With r2SCAN on r2SCAN+rVV10 geometries, we obtain for a C atom (in C8H20HfN2; bonded to 2 H, N and C; C-N 1.45 Å, C-C 1.53 Å) of the adsorbed product of the step O-Hf(NEt2)3* + H → O-Hf(NEt2)2* + HNEt2 (earlier: Hf(NEt2)4 binds at O-H and loses NEt2 as HNEt2) on α-cristobalite SiO2(101) with 4.9 Q³ silanols/nm² (adsorbed at a surface density of 0.61 × 10¹⁴ per cm²) (remark: the product may have lower forms) a Bader charge on C in the ground state of 0.40 e, a Bader charge on core-ionised C, counting the hole's positive charge of -0.73 e and an adsorbate's uptake of Bader electrons in response to core ionisation (overstates the charge transfer) of 0.15.